First-principles data

[PBEsol] monoclinic In3Al6B2C (space group C2/m): bulk modulus = 69 GPa
[PBEsol] tetragonal Pd2Si (space group P4/nmm): bulk modulus = 191 GPa